Calculated properties

formula; space group; system; functional; shortest Mo–Si bond length, q = 0 [angstrom]; Mo off-site displacement, q = 0 [angstrom]; shortest Mo–Si bond length, q = -1 [angstrom]; Mo off-site displacement, q = -1 [angstrom]
4H-silicon carbide; P6_3mc; Mo on the C site (MoC), on the 2b site with 4 Si neighbours at a mean 1.88 Å; r²SCAN; 2.19; 1.10; 2.24; 1.11